Simulation summary

| Formula | System | Method | Remark | Proportion of the band due to the named motion [%] |
|---|---|---|---|---|
| NH2-functionalized (101) face of α-cristobalite SiO2 (4.9 groups/nm²) | band of the rock of NH2 bonded to Hf and Si (2 modes per cell) at the reacting site after the step N-H* + Hf(NEtMe)4 → N-Hf(NEtMe)3* + HNEtMe, 1.6 nm² supercell | r2SCAN+rVV10 | one of several forms of this termination; the product may have lower forms; less sure, as it couples to atoms that were held | 34 |